First-principles data

At the DFT-LDA level, w-GaN:In with In at 33.3% of cation sites ((0001)-oriented film at -2% biaxial strain, single Ga32In16N48 special quasirandom structure) (remark: not checked against measurements) shows a unit-cell dimension a of 3.203 angstrom and a c-axis lattice parameter of 5.377 angstrom.

According to r2SCAN ΔSCF on r2SCAN+rVV10 geometries, a C atom (bonded to H and 2 O) of intact adsorbed HCOOH on clean (0001) surface of ruthenium (surface coverage 0.99 nm⁻²) (remark: at best metastable, as a reacted form is lower) has a C 1s binding energy (referenced to the Fermi level, calibrated to one measured line) of 287.43 eV.

At the LC-ωPBE-D3(BJ)/SMD//B3LYP-D4 level, the aqueous oxidation of the Si-Si bond of SiH2(OH)-SiH2BH3⁻ (a cluster model of boron-doped silicon) by H2O2 (3 further explicit waters, etchant at 1 mol/L, multistep oxidation) (remark: this method missed its lab check) shows an effective activation Gibbs energy at 25 °C (maximum rise above the lowest preceding minimum, reactants included) of 146.0 kJ mol⁻¹ and a log10 k (Eyring, per bond, k in s⁻¹, 25 °C, 1 M etchant) of -12.8.

According to HSE06 hybrid DFT, hafnium-site phosphorus (P_Hf) in hafnon (HfSiO4) (chemical potentials referenced to the elemental phases) (remark: a hybrid suits this metal reservoir poorly; not checked against measurements) has a defect formation energy E^f for a mid-gap Fermi level of 9.91 eV, a favored charge state for the Fermi level at the gap center of -1 e, a ΔE_f(q = +1) with the Fermi energy at the VBM of 7.91 eV, a ΔE_f(q = -1) with the Fermi energy at the VBM of 13.52 eV, a ΔE_f(q = -2) with the Fermi energy at the VBM of 19.79 eV and a ΔE_f(q = -3) with the Fermi energy at the VBM of 26.19 eV.

According to r2SCAN-D4/SMD//B3LYP-D4, Si–O bond cleavage in Si(OSiH3)2(OCH3)-OSiH3 (a cluster model of SiO2) by HF2⁻ in aqueous solution (plus 3 explicit H2O, etchant conc. 1 M, proceeding associatively) (remark: this method missed its lab check; the change with temperature is unreliable) has a log10 k (Eyring, per bond, k in s⁻¹, 80 °C, 1 M etchant) of 2.9.

At the HSE06-D3(BJ)//r2SCAN+rVV10 level, the reaction C (second layer) + Si (top layer) → C (top layer) + Si (second layer) (direct exchange between the top two layers; the two bonded atoms swap places directly, with no adatom or vacancy to help) on Cl-covered Si(001)-2×1 (2.36 nm² slab cell) (remark: not checked against measurements) shows a reaction energy (ΔE_rxn) of 1.31 eV.

According to transition-state theory on optB88-vdW//r2SCAN+rVV10, trichloro(cyclopentadienyl)hafnium adsorbed on a full inhibitor layer of butanethiol (bound by BuSH → C4H9S* + ½ H2; 6.1 per nm²), less one molecule per cell, on bare copper(111) (lateral cell area: 1.48 nm²) (remark: not checked against measurements; with estimated vibrations) has a log10 of the molecular desorption rate constant in s⁻¹ at 150 °C of 10.0, a log10 of the molecular desorption rate constant in s⁻¹ at 250 °C of 11.5 and a log10 of the molecular desorption rate constant in s⁻¹ at 350 °C of 12.5.

At the r2SCAN meta-GGA level, migration of the fluorine interstitial in trigonal Ta2N [P-31m] (at the top of the highest barrier on the 3D diffusion pathway, 4 Ta and 3 N neighboring F) shows a lower F vibrational frequency ħω normal to the jump path in a rigid host lattice of 72 meV and an upper local-mode energy ħω_⊥ of fluorine transverse to the path (frozen host) of 74 meV.